{"formula": "ordered La4AsSbSe0.5S1.5", "sg": "C2/m", "xc": "LDA", "N(E) within ~0.4 eV of EF [states/eV per atom]": 0.385}
{"formula": "CoNi2Pd", "sg": "P4/mmm", "xc": "GGA-PBEsol", "V/N [Å³ per atom]": 11.5}